tetragonal GeIrPd (P4/nmm, #129) / GGA-PBEsol / DOS near E_F (about ±0.2 eV) 0.694 states/eV per atom
tetragonal O4TiW (I-4m2, #119), under biaxial strain of -2.25% in the (001) plane / r²SCAN / DOS near E_F (about ±0.2 eV) 0.249 states/eV per atom / strain energy per atom 28.07 meV/atom / average of the two in-plane principal stresses (tension taken as positive) -19.51 GPa
orthorhombic AsBi2Ga3 (Imm2, #44) / GGA-PBE / DOS near E_F (about ±0.2 eV) 0.085 states/eV per atom
PdSi (P4/nmm) / GGA-PBEsol / DOS near E_F (about ±0.2 eV) 0.254 states/eV per atom / average v_F 6.999 10⁵ m/s
cubic gadolinium ferrite (GdFeO3) (Pm-3m, #221), pressurized to 20 GPa / r²SCAN / DOS near E_F (about ±0.2 eV) 0.418 states/eV per atom / spin polarization near E_F -67.01 % / highest spin magnetic moment among all atomic sites 6.720 Bohr magnetons
Al3Sn (Pm-3n), on the lattice of Zr3Sn / GGA-PBEsol (remark: doubtful) / DOS near E_F (about ±0.2 eV) 0.611 states/eV per atom
D03 triiron aluminide / GGA-PBEsol / DOS near E_F (about ±0.2 eV) 0.889 states/eV per atom / average v_F 2.511 10⁵ m/s / spin polarization near E_F -45.88 % / highest spin magnetic moment among all atomic sites 2.395 Bohr magnetons [experiment: ordered moment 2.14 μB (for Fe, Fe I site)]
tetragonal GaGeLa (I41md, #109) / vdW-DF-cx / DOS near E_F (about ±0.2 eV) 0.349 states/eV per atom
BaFe2TiO6 (P4/mmm) / PW91 / DOS near E_F (about ±0.2 eV) 0.691 states/eV per atom / spin polarization near E_F -16.30 % / highest spin magnetic moment among all atomic sites 2.542 Bohr magnetons
CsCl-type ErZn, uniaxial strain ε = -2% along [110] / r2SCAN+D4 / DOS near E_F (about ±0.2 eV) 1.239 states/eV per atom / average v_F 2.446 10⁵ m/s / spin polarization near E_F -44.25 % / highest spin magnetic moment among all atomic sites 2.780 Bohr magnetons / axial stress under uniaxial loading (tensile positive) -2.168 GPa
orthorhombic GeSi3Ta2 (F222, #22) / r²SCAN / DOS near E_F (about ±0.2 eV) 0.537 states/eV per atom
monoclinic Al4PtTi3 (Pm, #6) / GGA-PBEsol / DOS near E_F (about ±0.2 eV) 0.678 states/eV per atom